First-principles data

## InTlK$_2$ [#216]
PBE results
density of states within about 0.2 eV of the Fermi energy: 0.258 states/eV per atom
average band velocity magnitude at E$_F$: 5.494 10⁵ m/s

## rock-salt lutetium bismuthide, (001) face, film thickness 18.4 Å
rSCAN results
density of states within about 0.2 eV of the Fermi energy: 0.090 states/eV per atom

## CoRuSi$_2$ [#123], (110) face, film thickness 8.2 Å
PBE results
density of states within about 0.2 eV of the Fermi energy: 0.409 states/eV per atom

## Mn2AlB2 MAB phase [Cmmm], (100) surface, 8.6 Å film
PBEsol results
density of states within about 0.2 eV of the Fermi energy: 0.624 states/eV per atom
spin polarisation of the electronic states near the Fermi level: 15.60 %
largest single-site spin moment (m$_{max}$): 2.357 μ_B